First-principles data

DD-PBE0 on HSE06 geometries gives the Sc–Al complex (Sc<sub>Zr</sub>–Al<sub>Zr</sub>) in monoclinic zirconia (charge -1, spin 1/2, about C1 symmetry, nucleus: Zr with 7 O at 2.05 to 2.31 Å, 2.31 Å from the atom with the most spin) (remark: this charge is never the stable one; the isotropic part lacks core polarization) a Zr-91 spin-dipolar hyperfine constant A<sub>dip</sub> (A∥ = A<sub>iso</sub> + 2A_dip) of 0.56 MHz.